{"compound": "bare zinc-blende ZnS(110)", "system": "etch step *ZnF + HF(g) → *ZnF-F + H (on 1 S) (HF splitting its H-F bond; once the site has reacted with 1 HF), 1.22 nm² slab cell", "method": "r2SCAN+rVV10", "length of the new Zn-F bond in the product [Å]": 1.82}